According to HSE06, a Si dangling bond (backed by three O) near the interface of SiO2 on Si(110) (4.3 Å into the amorphous SiO2 from interface 2, total charge 0, reaction: Si-H + HCl → Si-Cl + H2) (remark: one path at one site in one model; not checked against measurements) has a relative energy of the transition structure (zero: neutral passivated defect alone + gaseous HCl) of 2.32 eV, a final-state energy relative to the isolated neutral passivated site and gas-phase HCl of -0.24 eV and an E(separated products) − E(separated reactants) of -0.40 eV.